Calculations on LiMgH₄ [No. 166] with r2SCAN meta-GGA yield an E_f of 0.02 eV/atom. With r2SCAN meta-GGA, we obtain for MnNi₃CuZn [No. 5] an E_f of -0.10 eV/atom. Calculations on HoPd₄Au₂Hg [No. 139] with vdW-DF3-opt2 yield an E_f of -0.55 eV/atom. With r²SCAN+D4, we obtain for C3H3S2I [Cmcm] an E_f of 0.06 eV/atom. Calculations on Li₂SrGeS₄ [No. 121] with GGA-PBE yield an E_f of -1.26 eV/atom. Calculations on Bi₄FeSe₄ [No. 164] with r2SCAN meta-GGA yield an E_f of -0.24 eV/atom. With r2SCAN meta-GGA, we obtain for K₃RuO₄ [No. 2] an E_f of -1.45 eV/atom. Calculations on LuCoS [No. 216] with GGA-PBE yield an E_f of -0.62 eV/atom. Calculations on LiTiCu₂ [No. 225] with r2SCAN meta-GGA yield an E_f of 0.04 eV/atom. Calculations on half-Heusler ZrIrSb with r²SCAN+rVV10 yield an E_f of -1.09 eV/atom. With r2SCAN meta-GGA, we obtain for Li3Fe5O9 [P21] an E_f of -1.82 eV/atom. Calculations on TaOs6Ir3 [P21/m] with r2SCAN meta-GGA yield an E_f of -0.25 eV/atom. With r2SCAN meta-GGA, we obtain for Zr₂B [No. 194] an E_f of -0.48 eV/atom. With r²SCAN+U, we obtain for Li₂CrO₃ [No. 71] an E_f of -2.19 eV/atom. Calculations on CaSb₂ [No. 11] with r²SCAN+rVV10 yield an E_f of -0.73 eV/atom. Calculations on BaCu2SiS4 [I222] with r²SCAN+rVV10 yield an E_f of -1.06 eV/atom. Calculations on Sr₂GaTaO₆ [No. 87] with GGA-PBE yield an E_f of -2.75 eV/atom. Calculations on Co2Be [I4/mcm] with r2SCAN meta-GGA yield an E_f of -0.07 eV/atom. Calculations on 2H delafossite YCuO₂ with r2SCAN meta-GGA yield an E_f of -2.59 eV/atom. Calculations on TiWRu₈ [No. 38] (treated as non-magnetic) with r2SCAN meta-GGA yield an E_f of -0.08 eV/atom. Calculations on Fe₅GeB₂ [No. 140] with r2SCAN meta-GGA yield an E_f of -0.16 eV/atom. With r²SCAN+rVV10, we obtain for TlCuThTe₃ [No. 63] an E_f of -0.86 eV/atom. With r2SCAN meta-GGA, we obtain for MgB4C2N2 [P21212] an E_f of -0.69 eV/atom. Calculations on tetragonal Heusler Rh₂FeSb with r2SCAN meta-GGA yield an E_f of -0.26 eV/atom.